Simulation summary

According to r2SCAN+rVV10, the band of the symmetric C-H stretch of CH3 bonded to Si (3 modes per cell) at the reacting site after the step O-H* + SiMe3(NMe2) → O-SiMe3* + HNMe2 on a-HfO2 (6.7 OH/nm²) (1.2 nm² cell) (remark: such values missed their lab check in r2SCAN+rVV10; one small patch, and a learned potential made the glass; the product may have lower forms) has a harmonic wavenumber (intensity-weighted mean) of 2999 cm-1, an anharmonic wavenumber (Morse estimate) of 2871 cm-1 and a harmonic wavenumber with D in place of H of 2156 cm-1. According to rev-vdW-DF2, the band of the bend of OH bonded to Si (mixed with the Si-O stretch of OH bonded to Si; one mode per cell) at the reacting site before the step O-MoCl4* + N2H4 → O-MoCl3(NHNH2)* + HCl (earlier: MoCl5 binds at O-H and loses Cl as HCl) on α-cristobalite SiO2(101) surface with 4.9 single silanol groups per nm² (1.6 nm² cell) (remark: not checked against measurements) has an infrared intensity (per cell, field normal to the surface) of 1.8 km/mol.